crystal, space group, functional, remark, formation enthalpy [eV atom⁻¹]
InB2N3, P6_3/mcm, r2SCAN+rVV10, doubtful: it includes the strain energy of another functional's geometry, -0.66